Crystal & Symmetry & System & Theory & Substitution energy [eV] \\
\hline
SnSi4C5 & R3m & B substituting for C (site 3 of 5), 1 in 20 & PET-MAD-S 1.6 (machine-learned potential) & 1.05 \\
Zn₂Mg₃O₅ & I4/mmm & bismuth-for-magnesium substitution (Bi(Mg)) (site 1 of 2), 1 of 15 replaced & PET-OMAD-S (machine-learned potential) & 6.48 \\